Simulation summary

Compound	Case	Method	Remark	Substitution energy [eV]
palmierite-type V2Sr3O8	Bi incorporated on the vanadium sublattice (Bi_{V}), substituted fraction x = 1/4	TM	doubtful: it includes the strain energy of another functional's geometry	7.70